formula  space group  case  functional  remark  result
wurtzite InN  -  vanadium replacing indium  r2SCAN with HSE06 band edges  further charges may be stable; Its formation energy is below zero at every Fermi level, so either the crystal takes up this defect in bulk, or a competing phase that would limit it isn't listed  ε(+1/0) − Ev 0.67 eV; Ec − ε(+1/0) 0.00 eV
CaF2  Fm-3m  V on Ca's site  DD-RSH-CAM  -  ε(+3/+2) − Ev 2.36 eV
TiSnO4  I41md, no. 109  titanium vacancy  r2SCAN with HSE06 band edges  -  ε(-3/-4) − Ev 1.40 eV; Ec − ε(-3/-4) 2.03 eV
Sr3Ga3SbSi2O14  P321, no. 150  tungsten replacing antimony  r2SCAN with HSE06 band edges  -  ε(+1/0) − Ev 4.32 eV; Ec − ε(+1/0) 1.19 eV; Ec − ε(0/-1) 0.36 eV
cristobalite-type BAsO4  -  interstitial oxygen  DFT-HSE06  -  ε(+2/+1) − Ev 0.72 eV; Ec − ε(+2/+1) 6.14 eV; ε(+1/0) − Ev 2.14 eV; Ec − ε(+1/0) 4.72 eV; ε(0/-1) − Ev 4.02 eV; Ec − ε(0/-1) 2.84 eV
Ge2TeSe  R3m, no. 160  tellurium on the germanium site, Wyckoff position 3a (0, 0, 0.17)  DFT-HSE06  -  ε(0/-2) − Ev 0.27 eV; Ec − ε(0/-2) 0.18 eV
α-quartz SiO2  P3221, no. 154  nitrogen-vacancy pair (N_O–V_O)  DFT-HSE06  N_O–v_O(+2) is lower with its parts further apart; a lower state of N_O–v_O(+2) may be missing; N_O–v_O(+2) may not be converged; N_O–v_O(+1) is lower with its parts further apart  ε(+2/+1) − Ev 1.23 eV; Ec − ε(+2/+1) 6.58 eV
Al2SbAs  I-42d  As vacancy  DD-RSH-CAM  further charges may be stable  ε(+1/-1) − Ev 0.83 eV; Ec − ε(+1/-1) 1.07 eV
skutterudite CoAs3  Im-3, no. 204  arsenic vacancy  DFT-HSE06  -  ε(-2/-3) − Ev 0.29 eV; Ec − ε(-2/-3) 0.32 eV
Li8PbO6  R-3, no. 148  lead on the lithium site, Wyck. 6c, x/a = 0, y/b = 0, z/c = 0.35  r2SCAN with HSE06 band edges  further charges may be stable  ε(+3/+1) − Ev 2.05 eV; Ec − ε(+3/+1) 2.03 eV
Ca3WO6  R-3, no. 148  interstitial calcium  r2SCAN with HSE06 band edges  further charges may be stable  ε(+1/0) − Ev 4.25 eV; Ec − ε(+1/0) 0.62 eV
zinc-blende GaAs  -  tantalum interstitial defect  DFT-HSE06  -  ε(+2/+1) − Ev 0.89 eV; Ec − ε(+2/+1) 0.46 eV; ε(+1/0) − Ev 1.27 eV; Ec − ε(+1/0) 0.08 eV